Calculated properties

[r2SCAN] amorphous mixed oxide of indium, gallium and zinc in the atomic proportions 3:1:2, O atom (bonded to 4 In; 3.18 Å from the defect) at an O vacancy (charge +2; the missing O was bonded to 3 In; nearest metals In at 2.1 Å, In at 2.2 Å, In at 2.6 Å, In at 2.7 Å and Zn at 3.6 Å) (remark: not checked against measurements; a learned potential made the glass; without the cell's charged background, about 0.2 eV higher per unit of positive charge; with the core hole its sign may differ): initial-state oxygen 1s core-electron binding energy minus its mean value in the film without defects = 0.23 eV, initial-state oxygen 1s core-electron binding energy minus that of the same atom without the defect = 0.16 eV
[HSE06-D3//r2SCAN+rVV10] ClF3 adsorbed on hydroxylated wurtzite ZnO(10-10), with 3.0 terminal OH, 3.0 bridging OH and 3.0 H2O per nm², coverage 0.75 per nm², intact (remark: not checked against measurements; partly dissociated, with a bond stretched by over 18%; at best metastable, as a reacted form is lower in r2SCAN+rVV10; a bond of the surface opens): electronic adsorption energy ΔE_ads, exothermic negative = -0.84 eV
[RPBE on rescaled r2SCAN geometries] aluminium (Fm-3m), (111) cleavage through a layer of substitutional Y on Al sites, Y areal density 3.63 nm⁻², i.e. 1 per 4 in-plane primitive cells, uncharged cell, interlayer spacing 2.30 Å at the cut (remark: not checked against measurements): Griffith work of fracture after relaxation (both fracture surfaces together) = 1.369 J m⁻²
[transition-state theory on rev-vdW-DF2//r2SCAN+rVV10] amorphous SiO2 surface with an OH density of 4.1 nm⁻², MoO2Br2 adsorbed on a full inhibitor layer of acetic acid (bound by AcOH + OH* → C2H3O2* + H2O; 3.4 per nm²), less one molecule per cell,, supercell area 1.45 nm², p_gas = 10 Pa (remark: not checked against measurements; one patch of a glass that a learned potential made; the slab has a lower form; with estimated vibrations): common logarithm of the fraction of sites occupied by the intact molecule at equilibrium at 400 °C, disregarding reactions = -9.0
[HSE06 on r2SCAN geometries] amorphous indium-zinc oxide (1:3 In:Zn), O atom (bonded to 3 In and 1 Zn; 2.27 Å from the defect) at interstitial H (charge +1; as a hydroxyl; nearest metals Zn at 2.4 Å, Zn at 2.4 Å, Zn at 2.4 Å, In at 2.5 Å and In at 2.7 Å) (remark: such values missed their lab check; a learned potential made the glass): C_Q(¹⁷O) = 2.05 MHz
[ωB97M-V/SMD//B3LYP-D4] aqueous Ge-H bond breaking on germanium (Ge(GeH3)2F-H cluster) with HF as the etching species, extra explicit waters: 3, etchant: 1 M, mechanism: associative (remark: this method missed its lab check; the change with temperature is unreliable; ωB97M-V's barriers for Ge and SiGe are far above those from measured etch rates): ΔG‡ at 80 °C (maximum rise in G from the reactants or any prior minimum) = 131.4 kJ/mol, log10 of the pseudo-first-order Eyring rate constant per bond in s⁻¹ at 80 °C and 1 mol/L etchant = -6.6
[ωB97M-V//ωB97X-D3(BJ)] gaseous HfBr⁻, anion of: hafnium monobromide: spin multiplicity of the lowest electronic state = 3
[LC-ωPBE-D3(BJ)/SMD//B3LYP-D4] acid hydrolysis of the Si–O bond in the SiO2 cluster model Si(OH)2F-OSiH3 by aqueous H3O⁺, 1 further explicit water, etchant at 1 mol/L, associative path (remark: this method missed its lab check; with so few waters the separated reactants lie too high, so the etchant seems too reactive): Gibbs free energy of association of the separated reactants into the reactant complex at 25 °C = 28.3 kJ/mol, Gibbs free energy change for forming the intermediate adduct from the separated reactants at 25 °C = 78.1 kJ/mol, G(product complex) − G(separated reactants) at 25 °C = 54.1 kJ/mol
[HSE06] a Si vacancy near the interface of pseudomorphic Si0.75Ge0.25 on Si(001), 4.8 Å into the Si from interface 1, at a site bonded to 4 Si, Fermi level at the VBM of Si0.75Ge0.25, against Si (remark: one site in one model; not checked against measurements): E_form(q = +2) = 4.48 eV, E_form(q = +1) = 4.30 eV, E_form(q = 0) = 4.20 eV, E_form(q = -1) = 4.67 eV, E_form(q = -2) = 5.29 eV
[r2SCAN+rVV10//rev-vdW-DF2] dissociation of adsorbed RuH(PF3)3 into Ru(PF3)3* and H* on Al-terminated RuAl(100) (remark: the same calculation in rev-vdW-DF2 missed its lab check): E_a from the adsorbed reactant = 0.67 eV
[r2SCAN+rVV10] polar orthorhombic (Pca21) HfO2, (111) film at +1% biaxial strain, lowest unconstrained path found for polarization reversal in 32 formula units: V_TS per cation = 33.27 Å3, computed band gap E_g (at the transition state) = 4.98 eV
[LAK on r2SCAN geometries] amorphous indium-gallium oxide (1:1 In:Ga), O atom (bonded to 3 Ga; 2.65 Å from the defect) at an O vacancy holding one H (charge +1; as H on metal; the missing O was bonded to 2 In and 2 Ga; nearest metals In at 2.2 Å, Ga at 2.4 Å, Ga at 2.4 Å, In at 2.8 Å and Ga at 3.4 Å) (remark: such values missed their lab check; a learned potential made the glass): C_Q(¹⁷O) = 3.86 MHz
[transition-state theory on optB88-vdW//r2SCAN+rVV10] amorphous Al2O3 surface with an OH density of 7.2 nm⁻², tetrakis(dimethylamido)hafnium adsorbed on a full inhibitor layer of aniline (bound by aniline + OH* → C6H6N* + H2O; 4.5 per nm²), supercell area 1.11 nm², p_gas = 10 Pa (remark: not checked against measurements; one patch of a glass that a learned potential made; the slab has a lower form; with estimated vibrations): common logarithm of the fraction of sites occupied by the intact molecule at equilibrium at 250 °C, disregarding reactions = -7.0
[ωB97M-V/SMD//B3LYP-D4 with no outer waters] uncharged aqueous species [Pb(C4H4O6)(H2O)], distorted seesaw, singlet, ligand bound by 1 alcohol OH and 2 carboxyl O, protonated at alcohol O and coordinated alcohol O; ligand, in any protonation state: L-tartrate: HOMO level = -9.950 eV, lowest unoccupied molecular orbital (LUMO) energy (state may be diffuse) = 0.684 eV, continuum solvation free energy ΔG_solv = -237.0 kJ/mol, electric dipole moment = 18.29 D
[transition-state theory on rev-vdW-DF2//r2SCAN+rVV10] 2×1 reconstruction of the Si0.5Ge0.5 (100) surface terminated with one hydrogen per dimerized atom, reaction Ge-H* + SiHCl3 → Ge-SiHCl2* + HCl, supercell area 1.22 nm², p_gas = 10 Pa (remark: this method missed its lab check on sticking probabilities; an upper limit; one random arrangement of the alloy; other bonds change too; with estimated vibrations): log10 of the net rate per site in s⁻¹ at 150 °C, ignoring competing reactions = -15.3, log10 of the net rate per site in s⁻¹ at 250 °C, ignoring competing reactions = -12.3, log10 of the net rate per site in s⁻¹ at 350 °C, ignoring competing reactions = -10.2, log10 of the net rate per site in s⁻¹ at 450 °C, ignoring competing reactions = -8.7
[transition-state theory on r2SCAN+rVV10 (no better than guessing on published processes)] uncovered Mo(110) vs. NH2/NH-terminated amorphous Si3N4 (4.3 and 4.3 per nm² respectively), initial uptake of MoF6 with no inhibitor, precursor supplied at 10 Pa (remark: this method missed its lab check on sticking probabilities; first steps on ideal surfaces, not a film's selectivity; one patch of a glass that a learned potential made; the slab has a lower form; this approach missed its lab check on selectivity; uptake on Mo(110) may be too high): log10 of the uptake selectivity for Mo(110) over Si3N4 (ratio of rates) at 250 °C = 0.2, log10 of the uptake selectivity for Mo(110) over Si3N4 (ratio of rates) at 400 °C = 1.0, log10 of the uptake selectivity for Mo(110) over Si3N4 (ratio of rates) at 550 °C = 1.7
[r2SCAN] amorphous mixed oxide of indium, gallium and zinc in the atomic proportions 5:1:3, O atom (bonded to 1 Ga and 2 Zn at 1.82 to 1.95 Å), defect-free quenched configuration #1 (remark: such values missed their lab check; a learned potential made the glass): C_Q(¹⁷O) = 4.48 MHz, EFG asymmetry parameter η = 0.67
[r2SCAN on r2SCAN+rVV10 geometries] clean NiAl(110) slab, C atom (bonded to H, O and 2 C) of intact adsorbed AlMe2(OiPr), 1.08 nm⁻² coverage: C Bader charge (ground state) = 0.44 e, Bader charge of C with the core hole (hole charge included) = -0.61 e, ΔN_Bader of the adsorbate (core-hole state minus ground state, overestimates charge transfer) = 0.42
[r2SCAN+rVV10] HNMe2 adsorbed on fluorinated anatase TiO2(101), with 5.2 terminal F and 5.2 bridging F per nm², non-dissociative adsorption, θ = 0.86 nm⁻²: total Bader charge summed over the adsorbate atoms, net of nuclear charge = 0.25 e, vacuum energy level shift on adsorption = -1.19 eV
[r2SCAN+rVV10] 1H-WSe2 monolayer, free-standing, with one top-side Se point vacancy and one Bi atom, at the top of the penetration barrier: deformation energy of the sheet = 6.95 eV
[HSE06] zinc-blende gallium(III) arsenide, substitutional silver impurity at the gallium site (remark: a further charge may be stable): most positive stable charge state = 0.00 e, lowest stable defect charge state = -2 e
[transition-state theory on r2SCAN+rVV10] bare Ru(0001), reaction [C2F3O2]* + Hf(NMe2)4 → NMe2* + [C2F3O2]Hf(NMe2)3* (Hf(NMe2)4 = tetrakis(dimethylamido)hafnium) at a full inhibitor layer of CF3COOH (bound by CF3COOH → C2O2F3* + ½ H2; 6.3 per nm²), less one molecule per cell,, 1.57 nm² cell, gas at 10 Pa (remark: not checked against measurements; from a constrained structure, not a true saddle; the adsorbed precursor is ionized, so this holds only at about one per cell; with estimated vibrations): log10 of the frequency factor for reaction of the adsorbed molecule in s⁻¹ at 250 °C = 8.6, log10 of the forward rate constant from the adsorbed state (s⁻¹) at 250 °C = -2.9
[a collision-limit estimate on ωB97M-V//PBE0-D3(BJ)] gas-phase reaction ZrCp2Et2 → ZrCp2Et + Et (remark: not checked against measurements): log10 of an upper bound on the high-pressure rate constant in s⁻¹ at 200 °C = -4.4, log10 of an upper bound on the high-pressure rate constant in s⁻¹ at 300 °C = -0.1, log10 of an upper bound on the high-pressure rate constant in s⁻¹ at 400 °C = 2.9
[LAK on r2SCAN geometries] amorphous InGaZnO4, O atom (neighbours Ga at 1.84 Å (which has 4 O), Zn at 1.89 Å (4 O), Zn at 1.89 Å (4 O); 2.3 Å from the defect) at an O vacancy holding one H (charge -1; as H on metal; the missing O was bonded to 1 In, 1 Ga and 2 Zn; nearest metals Ga at 1.7 Å, Zn at 2.0 Å, Zn at 2.4 Å, In at 3.1 Å and Ga at 3.2 Å) (remark: such values missed their lab check; a learned potential made the glass; it may ionize in a larger cell; metals trap two of the electrons, and in HSE06 such forms are almost never as stable as charge +1; the sign means little, as η is near 1): C_Q(¹⁷O) = -3.42 MHz, EFG asymmetry parameter η = 0.97
[PBE0-D3(BJ)//ωB97X-D3(BJ)] electron-impact cracking of C3H6 gas to CH3CCH2⁺ + H + 2e⁻, parent molecule: propene: E_th (thermochemical, 0 K) = 11.90 eV
[LDA] wz-GaN:Zn,Nb with 33.3% Zn and 16.7% Nb as percentages of all cation sites, σ = 0, monodomain, single SQS configuration, Ga24Zn16Nb8N48 (remark: not checked against measurements): elastic stiffness coefficient c11 (Voigt notation) = 284 GPa, elastic stiffness coefficient c12 (Voigt notation) = 136 GPa, elastic stiffness coefficient c13 (Voigt notation) = 112 GPa, elastic stiffness coefficient c33 (Voigt notation) = 251 GPa, elastic stiffness coefficient c44 (Voigt notation) = 66 GPa
[r2SCAN+rVV10] single Al atom on free-standing ML 1T-TiS2 with a top-bottom S vacancy pair at the shortest possible separation, at the relaxed adatom position (remark: this method missed its lab check): normal distance to the central plane of the 2D layer = 2.93 Å
[HSE06-D3(BJ) on r2SCAN+rVV10 geometries] a bilayer of PtSSe (S-Pt-Se from the bottom) on H-MoTe2 in AbA AcB stacking, sites lettered from the bottom, anions in capitals, strained to a common lattice (remark: not checked against measurements): electrostatic potential of the top vacuum region relative to the bottom one = 679.6 mV
[CCSD(T)//ωB97X-D3(BJ)] gas-phase dissociative ionization e⁻ + InCl2(OMe) → InCl(OMe) + Cl⁺ + 2 e⁻ (remark: not checked against measurements): E_th (thermochemical, 0 K) = 16.63 eV
[r2SCAN-D4//ωB97X-D3(BJ)] gas-phase dissociation Ge(OEt)2 → Ge(OEt) + OEt (remark: not checked against measurements; a structure keeps a stray imaginary mode): bond cleavage energy at 0 K = 3.75 eV
[ωB97M-V//ωB97X-D3(BJ)] the gas-phase dissociation MoCp2(OH)⁺ → MoCp2⁺ + OH (remark: not checked against measurements): D(0 K) = 3.37 eV
[r2SCAN-D4//ωB97X-D3(BJ)] gaseous FeF2(CO)2, name: dicarbonyldifluoroiron (remark: not checked against measurements): ionization energy without geometry relaxation = 9.24 eV, electron affinity (vertical) = 1.24 eV